DFT results

| formula | space group | system | theory | remark | computed E$_{gap}$ [eV] |
|---|---|---|---|---|---|
| HgZn$_3$STe$_3$ | R3m | -0.75% (0001) biaxial strain | r²SCAN | doubtful: the gap is so narrow that the bands may be crossed or inverted | 0.06 |